Task: estimate the DFT-r2SCAN result for CaGe₂Te₃ (No. 71).
Answer: density 5.436 g/cm3, ⟨dNN⟩ 3.010 angstrom, a 4.326 angstrom, unit-cell edge length b 6.109 angstrom, cell length c 13.13 angstrom and Ge-site bond length averaged over the 6 nearest neighbours 3.039 angstrom